First-principles data

Cs3KRb2Au3Br3 (Cm) by PBEsol (remark: doubtful) -> mh* (harmonic average over directions) 4.674 m_0
KHBr2 (I4/mcm) by PBEsol -> electron effective mass m* 0.34 m_0
tetragonal IrPd3Zn4 (P4/mmm) by r2SCAN -> phonon-limited in-plane resistivity ρab at 300 K 5.895 uOhm cm, phonon-limited resistivity along the c axis at 300 K 8.014 uOhm cm, electron-phonon coupling constant λ 0.179, electron mean free path (EMFP) at 300 K 25.82 nm
Na3LuBr6 (R3) by HSE06 -> lowest q = 0 optical phonon frequency ν_opt (minus sign if imaginary) 46.87 cm-1